DFT results

At the r2SCAN+rVV10 level, a single Cu adatom on Mo(110) with Cr in a quarter of its top layer (remark: this method missed its lab check on metal adatoms; the added element's arrangement is assumed) shows an adsorption energy from the free atom (negative if bound) of -3.776 eV.
According to RPBE, a single Cu adatom on Ta(110) with Al in a quarter of its top layer (remark: the same calculation in r2SCAN+rVV10 missed its lab check on metal adatoms; the added element's arrangement is assumed) has an adsorption energy from the free atom (negative if bound) of -3.139 eV.
According to r2SCAN+rVV10, the germanium adatom on graphene (remark: not checked against measurements) has an adsorption energy from the free atom (negative if bound) of -0.499 eV.
At the r2SCAN+rVV10 level, a single W adatom on 1 ML pseudomorphic Zn/Cu(100) (remark: this method missed its lab check on metal adatoms; the adatom is metastable, as it's lower once it enters or rearranges the surface; functionals disagree on its spin; the added element's arrangement is assumed) shows an adsorption energy from the free atom (negative if bound) of -3.100 eV.
According to r2SCAN+rVV10, a single Mo adatom on TiN(111) with 1 ML of O occupying the sites of the next N layer (remark: this method missed its lab check on metal adatoms; an idealized termination) has an adsorption energy from the free atom (negative if bound) of -2.648 eV.
At the r2SCAN+rVV10 level, a single Cu adatom on W(110) with Co in a quarter of its top layer (remark: this method missed its lab check on metal adatoms; the added element's arrangement is assumed) shows an adsorption energy from the free atom (negative if bound) of -4.053 eV.
According to DFT (PBEsol), a single Ir adatom on Ir(110)-(1×2), with missing rows (remark: the same calculation in r2SCAN+rVV10 missed its lab check on metal adatoms) has an adsorption energy from the free atom (negative if bound) of -7.578 eV.
At the r2SCAN+rVV10 level, an isolated Rh adatom on the bare InAs(110) surface (remark: this method missed its lab check on metal adatoms; the adatom is metastable, as it's lower once it enters or rearranges the surface; it lies within the top layers, so is no ordinary adatom) shows an adsorption energy from the free atom (negative if bound) of -4.136 eV.
According to RPBE, an individual Rh ad-atom on Rh(111) whose topmost layer has one in four atoms replaced by In (remark: the same calculation in r2SCAN+rVV10 missed its lab check on metal adatoms; the added element's arrangement is assumed) has an adsorption energy from the free atom (negative if bound) of -3.701 eV.
According to DFT (PBEsol), an individual Ru ad-atom on Ru(0001) whose topmost layer has one in four atoms replaced by Ag (remark: the same calculation in r2SCAN+rVV10 missed its lab check on metal adatoms; the added element's arrangement is assumed) has an adsorption energy from the free atom (negative if bound) of -6.668 eV.
According to DFT (PBEsol), a lone Cu atom adsorbed on Ti(0001) with both in-plane lattice constants expanded by 1.5% (remark: the same calculation in r2SCAN+rVV10 missed its lab check on metal adatoms) has an adsorption energy from the free atom (negative if bound) of -3.861 eV.
At the r2SCAN+rVV10 level, an isolated Pt adatom on Pt(100) (remark: this method missed its lab check on metal adatoms) shows an adsorption energy from the free atom (negative if bound) of -5.716 eV.